First-principles data

| compound | space group | case | method | remark | result |
|---|---|---|---|---|---|
| SiBr2I2* → SiBrI2* + Br* on the Si-terminated NbSi2(10-12) surface | - | - | harmonic transition-state theory on rev-vdW-DF2 | this method missed its lab check on barriers; further bonds break past the saddle | log10 of the forward rate coefficient in s⁻¹ at 200 °C 12.1; log10 of the forward rate coefficient in s⁻¹ at 300 °C 12.2; log10 of the forward rate coefficient in s⁻¹ at 400 °C 12.3; log10(k_rev/s⁻¹) at 300 °C, per site at unit coverages -1.7; log10 of the reaction probability per gas-surface collision at 300 °C 0.0 |
| aniline adsorbed on bare β-Ga2O3(010) | - | non-dissociative adsorption, θ = 0.73 nm⁻² | r²SCAN+rVV10 | the surface is metastable, as it has a lower form | adsorption-induced deformation energy of the surface 0.53 eV; deformation energy of the adsorbate 0.42 eV; adsorbate-slab interaction energy, excluding deformation energies -3.26 eV; non-local van der Waals contribution to the adsorption energy -0.45 eV |
| gas-phase ion-pair formation e⁻ + InMe2(StBu) → InMe(StBu)⁺ + CH3⁻ + e⁻ | - | - | PBE0-D3(BJ)//ωB97X-D3(BJ) | not checked against measurements | thermodynamic threshold (T = 0 K) 8.68 eV |
| TiC | Fm-3m | Si diffusing interstitially | r2SCAN | - | Bader atomic charge of silicon in the transition-state configuration 2.05 e; Si magnetic moment at the saddle point 0.0 μ_B; transition-state relaxation volume 19.3 Å^3; shortest Si–C separation in the transition-state geometry 1.73 Å; shortest Si–Ti separation in the transition-state geometry 2.07 Å |
| aqueous [Ga(C2HO4)(H2O)5]²⁺ ion | - | octahedral, singlet, ligand bound by 1 carboxyl O, protonated at carboxyl O; ligand, in any protonation state: oxalate | B3LYP-D4/C-PCM with no outer waters | - | highest harmonic frequency 3788 1/cm |
| tetragonal rutile SnO2 | - | Fe incorporated on the Sn sublattice (Fe_Sn), charge 0, spin 2, about D2h symmetry, nucleus: Sn with 6 O at 2.04 to 2.08 Å, 3.7 Å from the atom with the most spin, mean of 4 alike | HSE06 | the isotropic part lacks core polarization | tin-119 hyperfine tensor eigenvalue with the smallest absolute value -7.07 MHz; ¹¹⁹Sn hyperfine A-tensor eigenvalue with the second-largest absolute value -7.50 MHz; largest-magnitude principal value of the ¹¹⁹Sn hyperfine tensor -11.7 MHz |
| process e⁻ + CF3SH → CF3 + SH⁻ (dissociative attachment, gas phase) | - | parent molecule: trifluoromethanethiol | ωB97M-V//ωB97X-D3(BJ) | not checked against measurements | thermodynamic threshold (T = 0 K) 1.09 eV |
| polar orthorhombic (Pca21) HfO2 with Ba on 3.12% of the cation sites and compensating vacancies on 1.56% of the O sites | - | stress-free, one quasi-random Hf31BaO63 cell, uniform polarization reversal with the polar and spacer layers swapping roles | LDA | not checked against measurements | ΔE(reversed − initial), same dopant site occupancy 31.0 meV per formula unit; c-axis spontaneous polarization, half the polarization change on switching 52.0 μC cm⁻² |
| Ni2NbSn | Fm-3m | geometry optimized at the r²SCAN level | r²SCAN + Boltzmann transport with a constant mean free path | not checked against measurements; the lattice has imaginary phonons at 295 K in one or more functionals | transverse ordinary magnetoresistance Δρ/ρ0 (three-axis mean, B × mean free path = 100 T·nm) 0.27 %; transverse ordinary magnetoresistance Δρ/ρ0 (three-axis mean, B × mean free path = 1000 T·nm) 10 %; longitudinal orbital MR ratio [ρ(B) − ρ(0)]/ρ(0) at Bℓ = 100 T nm, three-axis mean 0.25 %; longitudinal orbital MR ratio [ρ(B) − ρ(0)]/ρ(0) at Bℓ = 1000 T nm, three-axis mean 10 % |
| isolated neutral Na–P atom pair | - | lowest-energy electronic solution found, head-on encounter, energy as ECM | scalar-relativistic PBE0 | not checked against measurements | r_min at 1 eV 1.930 Å; r_min at 3 eV 1.744 Å; r_min at 10 eV 1.407 Å; r_min at 30 eV 1.075 Å; r_min at 100 eV 0.793 Å; r_min at 300 eV 0.586 Å |
| SiN(CH3)2(ads) → N(CH3)2(ads) + Si(ads) on Si-terminated Mo5Si3(110) | - | - | rev-vdW-DF2 | - | stretched N-Si bond length in the TS geometry (bond breaking) 2.24 Å; magnitude of the imaginary frequency at the transition state in the rigid-slab approximation 258 1/cm; Q_ads^TS (Bader, net) -0.09 e; ΔZPE‡ (forward) -0.03 eV |
| As substituting for Si at the coincidence interface of Si-terminated CoSi2(111) with Si-terminated 3C-SiC(111) | - | one solute atom per 1.10 nm², matched at 9:13 surface cells, rotated by 13.9°, SiC strained by 1.5% and 1.5% | PBEsol | the same calculation in r2SCAN missed its lab check; an idealized interface, with no sites tried inside the SiC; includes a transfer of charge that parted faces wouldn't have | Rice-Wang change in cleavage work per impurity atom (negative when embrittling), impurity left on the SiC side of the cleaved interface -0.72 eV |
| the reaction cyclo[C(CH2CH3)(SiCl2)CHCHCHCH]* → cyclo[C(CH2CH3)(SiCl)CHCHCHCH]* + Cl* on Ni-terminated δ-Ni2Si(100) (axes b < a < c) | - | - | optB88-vdW//rev-vdW-DF2 | the same calculation in rev-vdW-DF2 missed its lab check | activation energy from the adsorbed reactant 0.27 eV |
| AlMe2Cl adsorbed on fluorinated bixbyite In2O3(111), with 10.1 F per nm² | - | non-dissociative adsorption, θ = 0.56 nm⁻² | RPBE-D3//r²SCAN+rVV10 | not checked against measurements; one of several forms of this termination; a bond of the surface opens | binding energy relative to ½ (Me2AlCl)2 in the gas phase (negative = more stable than the free molecule) -1.33 eV |
| ZnO (P63mc) with Be on 6.25% of the Zn sites (2.6×10²¹ cm⁻³) | - | periodic array of neutral dopants, at the undoped r2SCAN lattice, no spin-orbit coupling | TASK on r²SCAN geometries | not checked against measurements | folding-corrected conduction band slope dE/dk relative to the undoped band's, at the energy one electron per dopant would fill up to 0.96; spectral weight of the unfolded conduction band at the level corresponding to one electron per dopant 95 %; Be-projected weight of the conduction band at the EF expected for one electron per dopant 1.1 %; percentage contribution of the replaced atom to the undoped conduction band, at the level it would fill to if each dopant gave one electron 2.7 % |
| antipolar Pbca phase of Hf0.5Zr0.5O2 with Al substituted on 6.25% of the cation sites and 1.56% of the O sites vacant for charge compensation | - | fully relaxed, single Hf15Zr15Al2O63 SQS | r²SCAN+rVV10 | not checked against measurements | min(apc, bpc, cpc) 4.998 Å; median of the three pseudocubic lattice parameters 5.059 Å; largest pseudocubic lattice parameter 5.210 Å |
| bare amorphous InGaZnO4 | - | C atom (in C4H10Ga; bonded to 2 H, C and Ga; C-C 1.53 Å, C-Ga 1.99 Å) of reacted GaEt3 (split into C4H10Ga (on O) and C2H5 (on Ga)), coverage 0.86 per nm² | r²SCAN on r²SCAN+rVV10 geometries | one small patch, and a learned potential made the glass; other products may be lower | C Bader charge (ground state) -0.41 e; Bader charge on core-ionised C, counting the hole's positive charge -1.17 e; Bader electron gain ΔN of the adsorbate in response to core ionization (overestimates the transferred charge) 0.19 |
| TiN(111) with a mixed O/OH termination (O:OH = 2:1) filling all sites of the next N layer | - | Hf atom (in Cl3Hf; bonded to 3 Cl, and to 3 O of the surface) of the adsorbed product of the step O-H* + HfCl4 → O-HfCl3* + HCl, adsorption density 1.08 nm⁻² | r²SCAN on r²SCAN+rVV10 geometries | an idealized termination; the product may have lower forms | Hf Bader charge (ground state) 2.49 e; Bader charge on core-ionised Hf, counting the hole's positive charge 2.39 e; Bader electron gain ΔN of the adsorbate in response to core ionization (overestimates the transferred charge) 0.82 |
| NbRhSi | Pnma | structure optimized with r2SCAN, axes chosen so that c > a > b | PBEsol | - | ρλ along the a axis at constant λ 55.9 ×10⁻¹⁶ Ω m²; b-axis ρ₀λ figure of merit in the constant-mean-free-path approximation 37.7 ×10⁻¹⁶ Ω m²; ρ₀λ product along c (constant mean free path approximation) 52.7 ×10⁻¹⁶ Ω m²; ρ·λ (constant-MFP model, with ρ taken as 3/Tr σ) 47.3 ×10⁻¹⁶ Ω m² |
| YPd2O4 | I41/a | geometry optimized at the r²SCAN level | PBEsol | - | G/A (ballistic) across (001) 0.0620 ×10¹⁵ S/m²; G/A (ballistic) across (100) 0.354 ×10¹⁵ S/m²; G/A (ballistic) across (110) 0.440 ×10¹⁵ S/m²; G/A (ballistic) across (101) 0.310 ×10¹⁵ S/m²; G/A (ballistic) across (111) 0.409 ×10¹⁵ S/m² |
| gas-phase dissociative electron attachment e⁻ + Ge(hmds) → Ge + hmds⁻ | - | hmds: bis(trimethylsilyl)amido | B2GP-PLYP-D3(BJ)//ωB97X-D3(BJ) | not checked against measurements; an atom's spin-orbit lowering may be too small | thermodynamic threshold (T = 0 K) 1.32 eV |
| bare RuAl(110) surface | - | surface Ru atom (bonded to H, 6 Al and 4 Ru; level with the adsorbate-free surface's top heavy atom) beside reacted Si(OEt)4 (split into C6H15O3Si (on Al and Ru) and C2H5O (on Al and Ru)), adsorption density 1.00 nm⁻² | r²SCAN+rVV10 | other products may be lower | Ru–H bond length 2.03 Å; shortest Ru–Al bond length 2.49 Å; d_max(Ru–Al) 2.73 Å; Ru-Ru bond length (min) 2.88 Å; maximum Ru–Ru bond length 3.06 Å |
| amorphous In-Ga-Zn oxide (In:Ga:Zn = 1:2:1) | - | O atom (bonded to 1 In and 2 Ga; 2.49 Å from the defect) at interstitial H (charge -1; as a hydroxyl; nearest metals Zn at 2.3 Å, Ga at 2.4 Å, Zn at 2.9 Å, In at 2.9 Å and Ga at 3.0 Å) | HSE06 on r²SCAN geometries | such values missed their lab check; a learned potential made the glass; metals trap two of the electrons, and in HSE06 such forms are almost never as stable as charge +1; includes a lasting rearrangement of the glass | nuclear quadrupole coupling constant C_Q of ¹⁷O 3.24 MHz |
| single HCl molecule on a free-standing nanoporous h-BN monolayer (one N and its three nearest neighbours removed, 6 pore-edge atoms substituted by O) | - | - | RPBE-D3(0) on r²SCAN+rVV10 geometries | r2SCAN+rVV10 missed its lab check on the few such cases measured; partly strain, at r2SCAN+rVV10's lattice constant | saddle-point energy for passage through the sheet, referenced to the gas phase 1.85 eV; energy barrier Eb for crossing the membrane from the physisorption well 2.19 eV |
| HfF4(100) | - | reaction Hf(hfac)3* + F* + Hhfac(g) → Hf(hfac)4* + HF(g) at a top Hf atom (originally bonded to 6 F), 1.52 nm² cell | r²SCAN+rVV10 | not checked against measurements; a state may be metastable; crowded by its periodic images | reaction energy of the ligand's uptake 1.76 eV |
| RhSi | P213 | randomly distributed Rh vacancies, 6.2 defects per 100 lattice sites, i.e. 12% of the Rh sublattice | PBEsol | - | volumetric mass density 7.84 g cm⁻³; volume change relative to the perfect crystal with the same number of lattice sites (uncertainty at least 0.5 percentage points) -2.1 % |
| F-covered Si(100)-p(2×1) with all dimers doubly occupied (one F per dimer Si) | - | N atom (bonded to 2 C and Si, and to Si of the surface) of intact adsorbed SiMe3(NMe2), adsorption density 0.85 nm⁻² | HSE06 ΔSCF on r²SCAN+rVV10 geometries | its lab check passed, but had no case like this | N 1s core-level binding energy (CLBE, from the surface's pre-adsorption vacuum level, aligned to one measured peak) 406.29 eV |
| one Mg interstitial in carbon-doped oxide (SiCOH) with one in four bridges being CH2 | - | total charge +1, EF halfway between the band edges, sample mean over cells with the metal at each cell's lowest-energy site | r²SCAN+rVV10 on r²SCAN geometries | not checked against measurements; the glass is a bond-switching model | dissolution energy relative to bulk Mg 1.04 eV; solution energy relative to an isolated Mg atom -0.78 eV |
| N on O's site in amorphous In-Ga-Zn oxide (In:Ga:Zn = 1:1:2) | - | at an O site originally bonded to Zn at 1.97 Å, Zn at 2.07 Å, In at 2.13 Å, In at 2.29 Å, Fermi level at the conduction band minimum, against ½N2 and ½O2 | HSE06 | a learned potential made the glass; not checked against measurements, and a related check on crystals missed; a single hole may be bound too weakly; one site in one model | defect formation energy E^f[X^q] for q = 0 4.88 eV |
| the aqueous cleavage of the Si-O bond of Si(CH=CH2)(OH)2-OSiH3 (a cluster model of a low-k film or a silane's monolayer) by HF | - | 3 further explicit waters, etchant at 1 mol/L, associative path | ωB97M-V/SMD//B3LYP-D4 | this method missed its lab check | electronic energy of the pre-reaction complex with respect to the separated reactants -36.7 kJ mol⁻¹; electronic energy of TS1 (Si–F bond formation and 2 H transfers) relative to the separated reactants -6.5 kJ mol⁻¹; relative electronic energy of the first intermediate (adduct, separated reactants = 0) -19.5 kJ mol⁻¹; ΔE(TS2, H transfer) relative to separated reactants -17.5 kJ mol⁻¹; INT2 (adduct) electronic energy relative to infinitely separated reactants -23.8 kJ mol⁻¹; electronic energy of TS3 (Si-O bond cleavage) relative to the separated reactants -25.0 kJ mol⁻¹ |
| a-SiBCN (8 at.% H, Si28B24N54C8H10 supercell) | - | reaction Si-C + NH3 → Si-NH2 + H-C of one molecule with one Si-C bond, pristine host without the molecule, one typical scissile bond (1.81 Å), target Si bearing 2 N and 2 C, leaving-group C attached to 2 B and 2 Si at 81°, 104° and 132° to the scissile bond | r²SCAN+rVV10 | the glass is a bond-switching model | net Bader charge of the silicon atom under attack 2.94 e; net Bader charge on the departing C -2.72 e |
| α-cristobalite SiO2(101) surface with 4.9 single silanol groups per nm² | - | band of the O-H stretch of OH bonded to Si (2 modes per cell) at the reacting site before the step O-H* + Ru(EtCp)(dmpd) → O-Ru(EtCp)* + Hdmpd (dmpd = 2,4-dimethylpentadienyl), computational cell 1.6 nm² in area | r²SCAN+rVV10 | - | mean length of the bonds involved in the stretch 0.964 Å; Cartesian IFC between the bonded atoms in the bond direction 48.9 eV/Å² |